Simulation summary

According to r2SCAN with spin-orbit coupling, self-consistent, Fe5B6 (Cmmm, #65) has a magnetic anisotropy constant K (r²SCAN, self-consistent) of 0.46 MJ/m³ and a self-consistent r2SCAN magnetic anisotropy energy per magnetic atom of 0.050 meV. According to r2SCAN with spin-orbit coupling, self-consistent, Co2Fe (P4/mmm, #123) has a magnetic anisotropy constant K (r²SCAN, self-consistent) of -0.68 MJ/m³ and a self-consistent r2SCAN magnetic anisotropy energy per magnetic atom of -0.048 meV.